Calculated properties

formula; space group; case; functional; result
Sr₂NiTaO₆; I4/m; -; DFT (r2SCAN); "G 69 GPa; elastic modulus 182 GPa"
Cu₂ZnSiTe₂S₂; C2; -; DFT (r2SCAN); "volumetric mass density 5.12 g/cm^3; E_hull (compound itself excluded from the hull) 54 meV/atom; cohesive energy per atom 3.46 eV per atom"
2H-silicon carbide; P6₃mc; Niᵢ; r2SCAN, against HSE06's band edges; "donor CTL below the CB minimum 2.32 eV; depth ΔE of the deepest defect level from the closer of Ec and Ev 0.85 eV"
pyrite-type magnesium ditelluride; -; -; r2SCAN+rVV10; formation energy per atom -0.71 eV per atom
Li₄MnNb₂WO₁₂; P1; -; DFT (r2SCAN); incompressibility 138 GPa
Sr₄V₄O₁₁; Pm; -; hybrid DFT (HSE06); formation energy per atom -2.85 eV per atom
V₂Ga₅; P4/mbm; -; DFT (r2SCAN); "largest local moment 1.74 μ_B; magnetic polarization J 0.00 T; spin polarization ratio at the Fermi energy (absolute value) 0.00 %; energy gain of the FM state over the most stable alternative spin configuration -125 meV per magnetic atom"
Cs₈Cu₁₆IrV₇Se₃₂; P1; -; hybrid DFT (HSE06); theoretical electronic band gap 1.44 eV